DFT results

ruthenocene on a clean rhodium (111) surface (molecularly adsorbed at 1.01 per nm²) was studied in r2SCAN+rVV10 (remark: partly dissociated, with a bond stretched by over 18%; at best metastable, as a reacted form is lower in r2SCAN+rVV10), where its shortest Ru(adsorbate)-Rh(surface) bond length equals 2.46 Å, its shortest C(adsorbate)-Rh(surface) bond length equals 2.11 Å, its shortest H(adsorbate)-Rh(surface) bond length equals 1.92 Å, its largest change in ruthenium-carbon bond length on adsorption equals 1.639 Å, its largest-magnitude change in C-C bond length on adsorption (signed) equals 0.060 Å and its largest change in carbon-hydrogen bond length on adsorption equals 0.055 Å.